DFT results

formula	space group	theory	remark	energy of mixing from ZrPt4Au4 and ZrPt4Hg4 in the I4/mmm structure [meV/atom]
ZrPt4Hg2Au2	Imm2	MACE-MPA-0 (machine-learned potential)	doubtful: the cell and its end members may not have kept one structure	-14.50